DFT results

HSE06 gives C9H9NO3 in No. 2 a calculated bandgap of 2.50 eV.
HSE06 predicts that Mg30ZnFeO32 in No. 123 has a calculated bandgap of 3.74 eV.
HSE06 predicts that C13H14BrNO3 in No. 5 has a calculated bandgap of 5.34 eV.
r2SCAN+rVV10 gives Na4BaP2 in R-3m a calculated bandgap of 1.43 eV.
r2SCAN gives Co4NiPt in No. 47 a calculated bandgap of 0.00 eV.
HSE06 predicts that Sr2AlS8O28 in No. 14 has a calculated bandgap of 0.17 eV.
HSE06 gives Sr2CaMnO6 in No. 6 a calculated bandgap of 0.27 eV.
r2SCAN+rVV10 predicts that CaLa2O2 in I4/mmm has a calculated bandgap of 0.00 eV.
HSE06 gives LaNiRhSbP in No. 129 a calculated bandgap of 0.00 eV.
r2SCAN predicts that Sc4Ti2N3S3 in No. 15 has a calculated bandgap of 0.00 eV.
HSE06 gives K2NpS4 in No. 139 a calculated bandgap of 0.96 eV.
HSE06 gives C6H6N9Na3O3 in No. 190 a calculated bandgap of 5.09 eV.
r2SCAN gives ErFe4Al8 in No. 139 (remark: 4f levels left out) a calculated bandgap of 0.00 eV.
r2SCAN+rVV10 predicts that Cs3InSe3 in No. 12 has a calculated bandgap of 2.45 eV.
HSE06 gives Rb2ReO2F4 in No. 36 a calculated bandgap of 2.37 eV.
HSE06 gives Sm(HCO2)3 in R3m (remark: 4f levels left out) a calculated bandgap of 5.97 eV.